First-principles data

Ti2GeC MAX phase (P63/mmc) by r²SCAN → interband contribution to ε2 at 3 eV 15, interband contribution to ε2 at 5 eV 12
La5PtAu2 (#55) by r²SCAN → interband contribution to ε2 at 3 eV 5.5, interband contribution to ε2 at 5 eV 7.7
Y5RuRh2 (#55) by r²SCAN → interband contribution to ε2 at 0.5 eV 47, interband contribution to ε2 at 0.75 eV 47, interband contribution to ε2 at 1 eV 37, interband contribution to ε2 at 1.25 eV 26, interband contribution to ε2 at 1.5 eV 21, interband contribution to ε2 at 2 eV 21
Sc5AsS5 (#12) by r²SCAN → interband contribution to ε2 at 3 eV 5.0, interband contribution to ε2 at 5 eV 7.2
La6FeIn2 (I4/mmm) by r²SCAN → interband contribution to ε2 at 3 eV 12, interband contribution to ε2 at 5 eV 7.4
Ca8MgPd2 (#12) by r²SCAN → interband contribution to ε2 at 3 eV 3.1, interband contribution to ε2 at 5 eV 3.0
HfZr9Sn2 (#123) by r²SCAN → interband contribution to ε2 at 3 eV 15, interband contribution to ε2 at 5 eV 9.2
TiRh6Al5 (#65) by r²SCAN → interband contribution to ε2 at 0.5 eV 39, interband contribution to ε2 at 0.75 eV 23, interband contribution to ε2 at 1 eV 20, interband contribution to ε2 at 1.25 eV 18, interband contribution to ε2 at 1.5 eV 16, interband contribution to ε2 at 2 eV 13